DFT results

[HSE06+D3(BJ)] ZrNbMo2S8 [No. 187]: density of states within about 0.4 eV of the Fermi energy = 0.220 states/eV per atom
[r2SCAN] Ca2PdIrIn [No. 62]: volume per atom = 22.4 Å^3/atom
[PBEsol] In3Al2B3P8 [No. 16], +2% equibiaxial strain in (010), other strain components zero: harmonic average of the effective mass of holes over crystal directions = 0.240 m₀, strain energy = 9.641 meV atom⁻¹, average of the two in-plane principal stresses (tension taken as positive) = 4.141 GPa
[MACE-MPA-0 (machine-learned potential)] Ta3W2Ni [No. 65]: volume per atom = 16.3 Å^3/atom
[HSE06] La2OSeF2 [No. 166], at 16 GPa: computed lowest direct bandgap = 4.343 eV
[PBEsol] RuCo4Cu4 [No. 139]: density of states within about 0.2 eV of the Fermi energy = 0.988 states/eV per atom, spin polarization ratio near the Fermi energy = -52.61 %, maximum site-projected spin moment = 1.643 μ_B
[EAM (force field)] Mo2WPt6Cu3 [No. 65], +2% biaxial strain parallel to (001): volume per atom = 14.5 Å^3/atom
[PET-OMat-S (machine-learned potential)] YMnFeSi2 [No. 22]: volume per atom = 15.3 Å^3/atom
[r2SCAN] MoPdGe2Si2 [R-3m]: computed electronic band gap = 0.00 eV
[PBEsol] Ba2CdGa7 [No. 115]: density of states within about 0.2 eV of the Fermi energy = 0.303 states/eV per atom
[PBEsol] WPdNi6 [No. 123]: E_form = -0.07 eV/atom
[LDA] U2IrC2 [No. 139]: magnetic moment = 0.22 μB/atom